Calculated properties

Sr6InAl in I4/mmm; r2SCAN meta-GGA; nearest neighbours (Sr–Al): 3.48 Å; nearest neighbours (Sr–In): 3.48 Å; nearest neighbours (Sr–Sr): 3.86 Å
Ba2Cu in C2/m; r²SCAN+rVV10; nearest neighbours (Cu–Cu): 2.49 Å; nearest neighbours (Ba–Cu): 3.20 Å
La6MgZn2 in Immm; r2SCAN meta-GGA; nearest neighbours (Zn–Zn): 2.54 Å; nearest neighbours (La–Zn): 3.08 Å; nearest neighbours (La–Mg): 3.41 Å
La$_{4}$PdPt$_{3}$ in Pmm2; r2SCAN meta-GGA; nearest neighbours (La–Pt): 3.02 Å; nearest neighbours (Pd–Pt): 3.02 Å
AlFe$_{2}$Si in Pm$\bar{3}$m; r2SCAN meta-GGA; nearest neighbours (Fe–Si): 2.33 Å; nearest neighbours (Fe–Al): 2.43 Å
Ga$_{2}$HgI$_{8}$Rb in P$\bar{3}$; r²SCAN+rVV10; nearest neighbours (Ga–I): 2.55 Å; nearest neighbours (Hg–I): 3.22 Å; nearest neighbours (Rb–I): 4.20 Å
HfNb$_{2}$Sb in Cmcm; r2SCAN meta-GGA; nearest neighbours (Nb–Sb): 2.82 Å; nearest neighbours (Nb–Nb): 2.84 Å; nearest neighbours (Hf–Sb): 2.90 Å
Cl$_{8}$FTc$_{2}$ in C2/m; r²SCAN+rVV10; nearest neighbours (Tc–F): 2.02 Å; nearest neighbours (Tc–Cl): 2.22 Å
BaCdLa$_{2}$O$_{5}$ in I4/mcm; r2SCAN meta-GGA; nearest neighbours (Cd–O): 2.14 Å; nearest neighbours (La–O): 2.29 Å; nearest neighbours (Ba–O): 3.03 Å
CsBe2TiF8 in P-1; r²SCAN+U; nearest neighbours (Be–F): 1.48 Å; nearest neighbours (Ti–F): 1.96 Å; nearest neighbours (Cs–F): 3.04 Å
CaPd$_{2}$Zn in R$\bar{3}$m; r2SCAN meta-GGA; nearest neighbours (Pd–Zn): 2.58 Å; nearest neighbours (Ca–Pd): 2.91 Å
CaLaSn4 in Cmcm; r2SCAN meta-GGA; nearest neighbours (Sn–Sn): 3.02 Å; nearest neighbours (Ca–Sn): 3.20 Å; nearest neighbours (La–Sn): 3.32 Å